Calculated properties

hybrid DFT (HSE06) run on Pb2HfNbO6 [Fm-3m] (remark: doubtful: it includes the strain energy of another functional's geometry) finished: total energy with respect to the P4/mmm structure = 5.05 meV atom⁻¹